Calculated properties

formula	space group	case	functional	remark	highest Γ-point phonon frequency [1/cm]
Tl₃PoF	#221	-	DFT (LDA)	without LO-TO splitting	174
ordered Ge₀.₈₇₅Si₀.₁₂₅	#115	+2% uniaxial strain along [100], other dimensions held	GFN1-xTB (tight binding)	without LO-TO splitting	300
MgSr₂SO₆	#225	-	DFT-PBEsol	without LO-TO splitting	770
CaCoGa6	P4/mmm	-	MACE-MPA-0 (machine-learned potential)	without LO-TO splitting	243
SnV₁₂As₃	#202	-	PET-MAD-S 1.6 (machine-learned potential)	without LO-TO splitting	289
CaB₂Se₄	#66	-	MACE-MPA-0 (machine-learned potential)	without LO-TO splitting	618
V7Mn	I4/mmm	-	DFT-PBEsol	without LO-TO splitting	300
WMo4Al3	I4/mcm	-	PET-MAD-S 1.6 (machine-learned potential)	without LO-TO splitting	541
HgAu₂Sc₃	#123	-	PET-OMat-S (machine-learned potential)	without LO-TO splitting	218
Ni₂Co₉Fe	#156	-	DFT-PBEsol	without LO-TO splitting	300
InScGe	#63	-	DFT-HSE06	without LO-TO splitting	229
TaCsF₆	#166	-	PET-MAD-S 1.6 (machine-learned potential)	without LO-TO splitting	674
Pd₃Co₅	#160	-	PET-OMat-S (machine-learned potential)	without LO-TO splitting	258
IrKSe₂	#166	-	DFT (LDA)	without LO-TO splitting	226
In₃Rh₄Sc	#166	-	MACE-MPA-0 (machine-learned potential)	without LO-TO splitting	206
C₆H₉FO₄	#19	at 4 GPa	PET-MAD-S 1.6+D3(BJ) (machine-learned potential)	without LO-TO splitting	3342